formula  symmetry  system  functional  nearest-neighbor Cd-Se distance (charge state 0) [Å]  distance of the Cd atom from the lattice site, charge 0 [Å]
cubic MgZn7Se8  F-43m  Cd-for-Mg substitution, atomically ordered alloy  HSE06  2.59  0.02